{"formula": "V_O in a-In2O3", "case": "180-atom model no. 6", "xc": "r2SCAN", "remark": "a learned potential made the glass; not checked against measurements", "arithmetic mean of the locally relaxed energies at all O sites, relative to the lowest-energy form found, at charge +2 [eV]": 1.25}